Simulation summary

compound, symmetry, case, theory, remark, result
CuCrTe2, Cm, -, LAK, not the ground state, density of states N(E) averaged over approximately EF ± 0.4 eV 0.257 states/eV per atom; maximum atom-resolved spin moment 3.275 Bohr magnetons
CrTe2, C2/m, -, rev-vdW-DF2, -, density of states N(E) averaged over approximately EF ± 0.4 eV 0.554 states/eV per atom; DOS spin polarization near EF 49.45 %; maximum atom-resolved spin moment 2.669 Bohr magnetons
Ni₂SSe, Cmmm, -, DFT-r2SCAN, -, density of states N(E) averaged over approximately EF ± 0.4 eV 0.615 states/eV per atom; ΔE relative to the P4̄m2 configuration 29.32 meV per atom
CrAl₄, I4/m, spins alternating (110) planes, DFT-HSE06, -, density of states N(E) averaged over approximately EF ± 0.4 eV 0.364 states/eV per atom; maximum atom-resolved spin moment 3.006 Bohr magnetons
Ti5Cu6Al, Immm, +1.6% biaxial strain in the (010) plane, DFT-PBEsol, -, density of states N(E) averaged over approximately EF ± 0.4 eV 0.944 states/eV per atom; DOS spin polarization near EF 7.86 %; maximum atom-resolved spin moment 0.744 Bohr magnetons; strain-induced change in total energy 2.318 meV per atom; mean in-plane stress σ∥ (positive = tensile) 1.579 GPa
NbNiGe, Pnma, "+2% biaxial strain in the (001) plane, other dimensions held", DFT-PBEsol, -, density of states N(E) averaged over approximately EF ± 0.4 eV 0.633 states/eV per atom; strain-induced change in total energy 15.35 meV per atom; mean in-plane stress σ∥ (positive = tensile) 8.618 GPa
Fe3Mn2Pt4Ni3, P2/m, -, DFT-r2SCAN, doubtful, density of states N(E) averaged over approximately EF ± 0.4 eV 0.603 states/eV per atom; DOS spin polarization near EF -21.83 %; maximum atom-resolved spin moment 3.691 Bohr magnetons
TiMoSi₂C₄, P3m1, -, DFT-r2SCAN, -, density of states N(E) averaged over approximately EF ± 0.4 eV 0.289 states/eV per atom